formula  symmetry  system  method  remark  solute–vacancy binding energy (positive = attractive) [eV]
trigonal Ni2Al3  P-3m1, trigonal  vacancy-mediated migration of Mg, from substitutional Mg on the Ni sublattice plus an Ni vacancy, the most stable pair having Mg on an Al site  RPBE on r2SCAN geometries  not checked against measurements; the host rearranges differently round the pair and the lone vacancy  0.49
hexagonal vanadium nitride  P-6m2, hexagonal  vacancy-mediated migration of K, V-site substitutional–vacancy pair, vacancy also on the V site  PBEsol on r2SCAN geometries  not checked against measurements; a structure wasn't relaxed in its final electronic state  1.17